Calculated properties

crystal & system & functional & remark & result \\
\hline
clean TiN(100) surface & reaction C2H5S* + H2 → C2H6S + H* at a full inhibitor layer of diethyl sulfide (bound by Et2S → C2H5S* + C2H5*; 2.2 per nm²), 1.78 nm² surface unit cell, gas-phase pressure of 10 Pa & transition-state theory on r2SCAN+rVV10 & this method missed its lab check on layers' densities and losses & log10 of the desorption rate constant of the gaseous product in s⁻¹ at 250 °C 6.5; log10 of the reaction probability at 250 °C -13.3 \\
W (110), bare & reaction [C3H5O]* + HfCl4 → Cl* + [C3H5O]HfCl3 at a full inhibitor layer of acetone (bound by acetone → C3H5O* + ½ H2; 4.7 per nm²), 1.48 nm² periodic slab model & r2SCAN+rVV10 & not checked against measurements & net reaction energy with reactants and products at infinite separation -0.15 eV \\
aminated m-HfO$_{2}$(001) slab carrying bridge-bonded NH$_{2}$ (3.8 nm⁻²) and bridge-bonded OH (3.8 nm⁻²) & reaction Mo(CO)6 → Mo(CO)5* + CO, 1.06 nm² periodic slab model & ωB97M-V//r2SCAN+rVV10 & r2SCAN+rVV10 missed its lab check on barriers; the slab has a lower form & E$_{a}$ from the adsorbed state 1.30 eV; transition-state energy referenced to the reactants at infinite separation 0.60 eV \\
methylated a-SiO$_{2}$ (SiOCH model) with 2.8 Si-CH$_{3}$ and 1.4 OH per nm² & reaction Ru(tmm)(CO)3 → Ru(tmm)(CO)2* + CO (Ru(tmm)(CO)3 = tricarbonyl(trimethylenemethane)ruthenium) at a full inhibitor layer of 1,3-diisopropylimidazol-2-ylidene (bound by IiPr + H* → C9H17N2*; 0.7 per nm²), 1.45 nm² periodic slab model & r2SCAN+rVV10 & not checked against measurements; one patch of a glass that a learned potential made; the slab may have a lower form & energy change of reaction from isolated reactants to adsorbed products 0.22 eV; net reaction energy with reactants and products at infinite separation 0.37 eV \\
Ru (0001), bare & reaction NiCp2 → Ni(C5H5)* + C5H5* (NiCp2 = bis(cyclopentadienyl)nickel) at a full inhibitor layer of (dimethylamino)trimethylsilane (bound by SiMe3(NMe2) → SiC5H14N* + ½ H2; 1.9 per nm²), 1.57 nm² surface unit cell, gas-phase pressure of 10 Pa & transition-state theory on r2SCAN+rVV10 & not checked against measurements; from a constrained structure, not a true saddle; the inhibitors move aside, over an unknown barrier; the top may be a constrained point on the way into the layer; with estimated vibrations & log₁₀ of the net reaction rate per surface site (s⁻¹) at 150 °C, side reactions ignored -4.9; log₁₀ of the net reaction rate per surface site (s⁻¹) at 250 °C, side reactions ignored -4.1; log₁₀ of the net reaction rate per surface site (s⁻¹) at 350 °C, side reactions ignored -3.6 \\